C54-TiSi2 by r²SCAN => maximum phonon energy 55 meV
Mo2BC (Cmcm, #63) by r²SCAN => maximum phonon energy 97 meV